Computed values

At the harmonic transition-state theory on rev-vdW-DF2 level, the reaction Al(CH3)3* → Al(CH3)2* + CH3* on Al/Ni-terminated NiAl(110) precovered with 1.8 (Cp) per nm² (1.64 nm² cell) (remark: this method missed its lab check on clean surfaces' barriers; may be too fast, as any rise to the separated fragments isn't counted) shows a log10(k<sub>f</sub>/s⁻¹) at 200 °C of 10.1, a log10(k<sub>f</sub>/s⁻¹) at 300 °C of 10.5, a log10(k<sub>f</sub>/s⁻¹) at 400 °C of 10.7 and a log10 of the reactive sticking probability at 300 °C, assuming no blocking by the layer of -0.1.
At the harmonic transition-state theory on r2SCAN+rVV10//rev-vdW-DF2 level, the SiH(a) → H(a) + Si(a) dissociation step on the Mo(111) facet (remark: the same calculation in rev-vdW-DF2 missed its lab check on barriers) shows a log10(k<sub>f</sub>/s⁻¹) at 200 °C of 11.8, a log10(k<sub>f</sub>/s⁻¹) at 300 °C of 12.1, a log10(k<sub>f</sub>/s⁻¹) at 400 °C of 12.2 and a log10(k<sub>rev</sub>/s⁻¹) at 300 °C, per site at unit coverages of 7.4.
According to harmonic transition-state theory on rev-vdW-DF2, decomposition of adsorbed Al(CH<sub>3</sub>)Cl to adsorbed AlCl and adsorbed CH<sub>3</sub> on the Ni(111) surface (remark: this method missed its lab check on barriers) has a log10(k<sub>f</sub>/s⁻¹) at 200 °C of 8.4, a log10(k<sub>f</sub>/s⁻¹) at 300 °C of 9.0, a log10(k<sub>f</sub>/s⁻¹) at 400 °C of 9.4 and a log10(k<sub>rev</sub>/s⁻¹) at 300 °C, per site at unit coverages of 8.2.
At the harmonic transition-state theory on optB88-vdW//rev-vdW-DF2 level, the dissociation of adsorbed WO(OH) into adsorbed WO and OH on the Si-terminated (112) surface of tetragonal WSi<sub>2</sub> (remark: the same calculation in rev-vdW-DF2 missed its lab check on barriers) shows a log10(k<sub>f</sub>/s⁻¹) at 200 °C of 7.7, a log10(k<sub>f</sub>/s⁻¹) at 300 °C of 8.6, a log10(k<sub>f</sub>/s⁻¹) at 400 °C of 9.2 and a log10(k<sub>rev</sub>/s⁻¹) at 300 °C, per site at unit coverages of 6.3.
At the harmonic transition-state theory on optB88-vdW//rev-vdW-DF2 level, the reaction CH3Cl* → CH3* + Cl* on Si-terminated NbSi2(10-12) (remark: the same calculation in rev-vdW-DF2 missed its lab check on barriers) shows a log10(k<sub>f</sub>/s⁻¹) at 200 °C of 7.5, a log10(k<sub>f</sub>/s⁻¹) at 300 °C of 8.6, a log10(k<sub>f</sub>/s⁻¹) at 400 °C of 9.4, a log10(k<sub>rev</sub>/s⁻¹) at 300 °C, per site at unit coverages of -7.6 and a log10 of the reactive sticking probability at 300 °C of -3.3.
According to harmonic transition-state theory on optB88-vdW//rev-vdW-DF2, the reaction Mo((CH3)3CN)2* → Mo(CH3C(CH2)(CH3)N)((CH3)3CN)* + H* on Si-terminated tetragonal MoSi2(112) (remark: the same calculation in rev-vdW-DF2 missed its lab check on barriers) has a log10(k<sub>f</sub>/s⁻¹) at 200 °C of -5.5, a log10(k<sub>f</sub>/s⁻¹) at 300 °C of -2.3, a log10(k<sub>f</sub>/s⁻¹) at 400 °C of 0.0 and a log10(k<sub>rev</sub>/s⁻¹) at 300 °C, per site at unit coverages of -7.8.
At the harmonic transition-state theory on rev-vdW-DF2 level, the reaction CH3C* → CH3* + C* on Ni-terminated δ-Ni2Si(100) (axes b < a < c) (remark: this method missed its lab check on barriers) shows a log10(k<sub>f</sub>/s⁻¹) at 200 °C of 0.3, a log10(k<sub>f</sub>/s⁻¹) at 300 °C of 2.7, a log10(k<sub>f</sub>/s⁻¹) at 400 °C of 4.3 and a log10(k<sub>rev</sub>/s⁻¹) at 300 °C, per site at unit coverages of 8.6.
At the harmonic transition-state theory on r2SCAN+rVV10//rev-vdW-DF2 level, the reaction TiCp2* → Ti(cyclo[CCHCHCHCH])(Cp)* + H* on Si-terminated C54-TiSi2(111) (remark: the same calculation in rev-vdW-DF2 missed its lab check on barriers) shows a log10(k<sub>f</sub>/s⁻¹) at 200 °C of 6.9, a log10(k<sub>f</sub>/s⁻¹) at 300 °C of 7.8, a log10(k<sub>f</sub>/s⁻¹) at 400 °C of 8.4 and a log10(k<sub>rev</sub>/s⁻¹) at 300 °C, per site at unit coverages of 3.7.